Computed values

- SiH2I2/α-cristobalite SiO2(101) with 4.9 Si–CH3 nm⁻², coverage 0.61 per nm², intact: r²SCAN+rVV10 total Bader charge summed over the adsorbate atoms, net of nuclear charge 0.03 e, VL shift upon adsorption 0.15 eV